orthorhombic Pt2Te3Se (No. 26) | PET-OMAD-S (machine-learned potential) | enthalpy of mixing ΔH_mix from the Pnma end members PtTe2 and PtSe2 2.723 meV/atom